Simulation summary

## CaSe₈Y₆ (#225), Va_Se⁰ (6-fold site), 60-atom supercell
GGA-PBEsol results
remark: doubtful
near-Fermi-level density of states (DOS, window half-width ≈ 0.4 eV): 0.354 states/eV per atom

## hexagonal Si₃Ti₅, Li_Ti (15-fold site), substitution level 1/20
HSE12 results
near-Fermi-level density of states (DOS, window half-width ≈ 0.4 eV): 0.340 states/eV per atom

## NbTiV₄ (#216)
BLYP results
near-Fermi-level density of states (DOS, window half-width ≈ 0.4 eV): 1.569 states/eV per atom

## Pb₆S₅ (#12)
HSE03 results
near-Fermi-level density of states (DOS, window half-width ≈ 0.4 eV): 0.151 states/eV per atom

## Cr₂Hf₂N₇Ti₃ (#160)
r2SCAN meta-GGA results
near-Fermi-level density of states (DOS, window half-width ≈ 0.4 eV): 0.301 states/eV per atom
spin polarization ratio near the Fermi energy: -22.49 %
largest single-site spin moment (m_max): 2.531 μB

## CuIn₇La₂ (#99), Va_In⁰ (site 3 of 5), 30-atom supercell
GGA-PBEsol results
near-Fermi-level density of states (DOS, window half-width ≈ 0.4 eV): 0.411 states/eV per atom

## Al₂CuIr (#67), Al_Cu⁰, 32-atom supercell
HISS+SOC results
near-Fermi-level density of states (DOS, window half-width ≈ 0.4 eV): 0.160 states/eV per atom

## Ge₃Mo₅Si₃Ti₅ (#8), Va_Si⁰ (next to 1 Ge, 5 Mo and 3 Ti), 32-atom supercell
r2SCAN meta-GGA results
near-Fermi-level density of states (DOS, window half-width ≈ 0.4 eV): 0.527 states/eV per atom

## Ba2AgZn4Al3 (P-4m2), neutral Ag interstitial, 40-atom cell
GGA-PBEsol results
near-Fermi-level density of states (DOS, window half-width ≈ 0.4 eV): 0.485 states/eV per atom

## IrMo₃Ta₄ (#47)
r2SCAN+SOC results
near-Fermi-level density of states (DOS, window half-width ≈ 0.4 eV): 0.509 states/eV per atom

## CuPS (#62), C_P, substitution level 1/8
r2SCAN+SOC results
near-Fermi-level density of states (DOS, window half-width ≈ 0.4 eV): 0.211 states/eV per atom

## Ca₂Ni₄P₃Zn (#115), Va_Ni⁰ (site 2 of 3), 30-atom supercell
GGA-PBEsol results
near-Fermi-level density of states (DOS, window half-width ≈ 0.4 eV): 0.510 states/eV per atom

## Ag5Al7 (Pm), Au substituting for Ag (site 1 of 4), 1 in 10
HSE06 hybrid DFT results
remark: doubtful
near-Fermi-level density of states (DOS, window half-width ≈ 0.4 eV): 0.215 states/eV per atom

## Sb₃Ti₂Zn (#115), Cd_Zn, substitution level 1/4
r2SCAN meta-GGA results
near-Fermi-level density of states (DOS, window half-width ≈ 0.4 eV): 0.614 states/eV per atom

## Be₁₇Ta₂ (#166), Bᵢ⁰, 38-atom supercell
TM results
near-Fermi-level density of states (DOS, window half-width ≈ 0.4 eV): 0.171 states/eV per atom

## Cu₃Ge₄La₂Pd (#115)
BEEF-vdW results
near-Fermi-level density of states (DOS, window half-width ≈ 0.4 eV): 0.446 states/eV per atom

## Al₆Co₃NiW₆ (#174)
GGA-PBEsol results
near-Fermi-level density of states (DOS, window half-width ≈ 0.4 eV): 0.747 states/eV per atom
ΔE_mix vs. P6̄2m W₃Co₂Al₃ and P6̄2m W₃Ni₂Al₃: -0.986 meV/atom

## Ge₂HfNi (#129), Geᵢ⁰, 32-atom supercell
HISS results
near-Fermi-level density of states (DOS, window half-width ≈ 0.4 eV): 0.398 states/eV per atom

## Ta5Ru (P4/mmm), Ag substituting for Ru, 1 in 4
GGA-PBEsol results
near-Fermi-level density of states (DOS, window half-width ≈ 0.4 eV): 0.835 states/eV per atom

## Ti2GaC (R3m), Al substituting for Ga, 25% Al
HSE06 hybrid DFT results
near-Fermi-level density of states (DOS, window half-width ≈ 0.4 eV): 0.261 states/eV per atom

## Ni₃Pt₁₃ (#38), Va_Pt⁰ (site 6 of 7), 32-atom supercell
HSE06 hybrid DFT results
remark: doubtful: the run may have ended in a false, metastable or unconverged electronic or spin state
near-Fermi-level density of states (DOS, window half-width ≈ 0.4 eV): 0.561 states/eV per atom
spin polarization ratio near the Fermi energy: -19.78 %
net spin magnetization integrated over the cell: 16.6 μB
largest single-site spin moment (m_max): 1.457 μB

## MoTa₂ (#12), W_Mo, substitution level 1/12
GGA-PBEsol results
near-Fermi-level density of states (DOS, window half-width ≈ 0.4 eV): 0.864 states/eV per atom

## ScSeTe (#63), P_Te, with 25% phosphorus
HISS results
near-Fermi-level density of states (DOS, window half-width ≈ 0.4 eV): 0.084 states/eV per atom

## L12 Rh₃V, Si_Rh, substitution level 1/24
r2SCAN+rVV10 results
near-Fermi-level density of states (DOS, window half-width ≈ 0.4 eV): 0.692 states/eV per atom

## Ca₂CuRh₃Sb₄ (#115), Va_Sb⁰ (site 2 of 3), 30-atom supercell
r2SCAN meta-GGA results
near-Fermi-level density of states (DOS, window half-width ≈ 0.4 eV): 0.554 states/eV per atom

## C15 Co₂Ti (#227), Mg_Co, substitution level 1/16
r2SCAN meta-GGA results
near-Fermi-level density of states (DOS, window half-width ≈ 0.4 eV): 1.318 states/eV per atom

## Al₈Cr (#139), Va_Al⁰ (next to 10 Al and 2 Cr), 27-atom supercell
GGA-PBEsol results
near-Fermi-level density of states (DOS, window half-width ≈ 0.4 eV): 0.527 states/eV per atom
largest single-site spin moment (m_max): 1.974 μB

## BaSi₆ (#63), In_Si (site 2 of 3), substitution level 1/36
r2SCAN meta-GGA results
near-Fermi-level density of states (DOS, window half-width ≈ 0.4 eV): 0.302 states/eV per atom

## Pd2SnTe3Se3 (Cm), neutral Te vacancy (5-fold site), 27-atom cell
MS-B86bl results
near-Fermi-level density of states (DOS, window half-width ≈ 0.4 eV): 0.461 states/eV per atom

## HfCoGe (P-62m)
r2SCAN meta-GGA results
near-Fermi-level density of states (DOS, window half-width ≈ 0.4 eV): 0.420 states/eV per atom
spin polarization ratio near the Fermi energy: -30.66 %
largest single-site spin moment (m_max): 1.267 μB

## AlCNb₂ MAX phase (#194), Sn_Al, substitution level 1/8
r2SCAN meta-GGA results
near-Fermi-level density of states (DOS, window half-width ≈ 0.4 eV): 0.351 states/eV per atom

## Co₃Cr (#123)
r2SCAN+rVV10 results
near-Fermi-level density of states (DOS, window half-width ≈ 0.4 eV): 0.910 states/eV per atom
spin polarization ratio near the Fermi energy: -25.82 %
largest single-site spin moment (m_max): 1.926 μB